Computed values

HISS run on an O vacancy with added H near the interface of amorphous HfO2 on amorphous In2O3, 1.0 Å into the amorphous HfO2 from interface 1 (remark: one site in one model; one charge is only metastable; the passivant doesn't stay bonded at the defect; a nearby site is lower; a lower state of another sort isn't counted; its depth differs with its charge; the same calculation in HSE06 missed its lab check) finished: defect level (+3/+1) above E_V of a-In2O3 = 3.20 eV